HSE06 + spin-orbit coupling gives the In₀.₆₈₇₅Ga₀.₃₁₂₅As₀.₁₂₅P₀.₈₇₅–AlAsP (P fraction 0.5) heterointerface, (001) orientation, at the in-plane lattice constant of Al₀.₅₆₂₅Ga₀.₄₃₇₅As an electron barrier from the first layer into the second of 0.002 eV, a hole barrier from the first layer into the second of 0.403 eV, a computed first layer's gap of 1.504 eV and a computed second layer's gap of 1.909 eV.
r²SCAN+rVV10 with HSE06 band edges gives the Sc₂Si₂O₇(010) [C2/m]/Sb₂TeSe₂(0001) [R3m] interface a valence offset (film less substrate) of -2.21 eV and a conduction offset (film less substrate) of 3.67 eV.
r²SCAN+rVV10 gives an Os(0001) coating on YOF(0001) a spacing of 2.29 Å.
r²SCAN gives Ga substituting for Ge or Si at the NiSi₀.₅Ge₀.₅(101̄)/Si₀.₅Ge₀.₅(111) interface (areal density 1.88 × 10¹⁴ cm⁻²) (remark: an idealized interface; this method failed its lab check) an energy relative to the main interface site (in place of Ge, in the second atomic layer of NiSi0.5Ge0.5) of 0.11 eV and an energy relative to the main interface site (in place of Ge, in the interior of NiSi0.5Ge0.5) of 0.22 eV.
r²SCAN predicts that the CuAl/AlN(0001̄) metal-semiconductor junction has an interface energy of 1.96 J/m².
HSE06 + spin-orbit coupling gives Hg0.3125Mg0.6875S/ZnS0.0625Se0.9375 on GaAs(001) an electron barrier from the first layer into the second of 0.491 eV, a hole barrier from the first layer into the second of -0.745 eV, a computed first layer's gap of 2.594 eV and a computed second layer's gap of 2.340 eV.
r²SCAN+rVV10 with HSE06 band edges gives CaGa₄O₇(100) [C2/c] contacted by Cr₃Si(111) [Pm3̄n] (remark: this method failed a lab check: a barrier's change between two metals on one substrate) an electron barrier of 0.74 eV and a hole barrier of 3.75 eV.
r²SCAN+rVV10 gives Cu(111) on YTaO4(010) (M′-fergusonite structure) (remark: this method failed a lab check: a work of adhesion's change between two substrates) a work of separation of 0.68 J/m², a work of adhesion (at most twice the metal's surface energy) of 0.68 J/m² and a contact angle of 129 degrees.
r²SCAN gives largely disordered Sr on amorphous Al2O3 with 4.5 O/nm² between them (remark: a learned potential made the glass) a work function of the parted electrode of 2.787 eV.
r²SCAN predicts that P substituting for Ge or Si at the NiSi₀.₅Ge₀.₅(010)/Si₀.₅Ge₀.₅(001) interface (areal density 1.62 × 10¹⁴ cm⁻²) (remark: an idealized interface; this method failed its lab check) has an electron barrier of 0.52 eV and a hole barrier of 0.08 eV.
dielectric-dependent PBE0 gives 4H-SiC with an a-Mg₀.₆Al₀.₄O₁.₂ overlayer (remark: a learned potential made the glass) a computed insulator gap of 6.399 eV.
r²SCAN+rVV10 with HSE06 band edges predicts that Ba₃In₂O₆(001) [I4/mmm] contacted by ScAs(100) [Fm3̄m] (remark: this method failed a lab check: a barrier's change between two metals on one substrate) has an electron barrier of -0.03 eV and a hole barrier of 2.15 eV.
r²SCAN predicts that the YRh/3C-SiC(001) metal-semiconductor junction has an interface energy of 1.55 J/m².
r²SCAN+rVV10 gives Pd(111) on BeAl2O4(100) (olivine structure) a spacing of 1.97 Å.
r²SCAN+rVV10 gives a Pd₂Si(101̄0) [P6̄2m]/Li₂S(110) [Fm3̄m] stack (remark: this method failed a lab check: work of separation) a work of separation of 0.90 J/m².
r²SCAN+rVV10 gives a SrNb₂O₆(101) [P2₁/c]/NaLuS₂(0001) [R3̄m] stack a work of separation of 0.48 J/m², a shortest distance across of 2.26 Å and an interface dipole of 1.88 eV.
r²SCAN with HSE06 band edges gives YCu2 on GaN(000-1) (remark: this method failed its lab check) an electron barrier of 0.83 eV and a hole barrier of 2.33 eV.
r²SCAN+rVV10 gives Pbcn Mo2C(101) on P3121 BaZnO2(10-10) (remark: this method failed a lab check: work of separation) a work of separation of 3.04 J/m².
r²SCAN predicts that the ScSi/Si(110) metal-semiconductor junction, with interfacial S has an interface energy of 0.43 J/m².
r²SCAN+rVV10 with HSE06 band edges gives the MgF₂(100) [P4₂/mnm]/SrZrO₃(100) [Pm3̄m] interface a valence offset (film less substrate) of -3.60 eV and a conduction offset (film less substrate) of 1.19 eV.
r²SCAN+rVV10 predicts that the AgGaSe₂(110) [I4̄2d]/AgInS₂(110) [I4̄2d] interface, fit 2 (remark: not checked against measurements) has a valence offset (film less substrate) of 0.25 eV and a conduction offset (film less substrate) of 0.27 eV.
r²SCAN+rVV10 gives a NiGe(001) [Pnma]/HoN(100) [Fm3̄m] stack (remark: this method failed a lab check: work of separation) a work of separation of 1.76 J/m².
r²SCAN+rVV10 with HSE06 band edges predicts that P212121 KAs(010) on P21/c As2Se3(010) has a valence offset (film less substrate) of 1.37 eV and a conduction offset (film less substrate) of 0.75 eV.
a dielectric-dependent hybrid + spin-orbit coupling gives the SrZr₀.₅Sn₀.₅O₃–YSc₀.₅In₀.₅O₃ heterointerface, (001) orientation, at the in-plane lattice constant of SrZr₀.₅Sn₀.₅O₃ (remark: this method failed a lab check: barrier for electrons) an electron barrier from the first layer into the second of 0.065 eV.